[PBEsol on HSE06 geometries] m-HfO2, oxygen interstitial complexed with an oxygen interstitial, charge +1, spin 1/2, about C1 symmetry, nucleus: Hf with 8 O at 2.04 to 2.82 Å, 2.82 Å from the atom with the most spin (remark: the isotropic part lacks core polarization): isotropic ¹⁷⁷Hf hyperfine coupling a = 6.71 MHz, axial ¹⁷⁷Hf hyperfine coupling b (A∥ = a + 2b) = 2.71 MHz